Calculated properties

Crystal	Symmetry	System	Theory	Lattice component of thermal conductivity (κ_l) [W m-1 K-1]	Isotopically pure lattice thermal conductivity [W m-1 K-1]	Lattice thermal conductivity of a polycrystal with 100 nm grains [W m-1 K-1]	Phonon thermal diffusivity [mm²/s]	Isochoric heat capacity Cv [MJ/(m³ K)]	Heat-capacity-weighted relative anharmonic linewidth (% of phonon frequency)
La6WO12	R-3	at 300 K	r2SCAN	3.5	3.5	2.5	1.6	2.15	2.8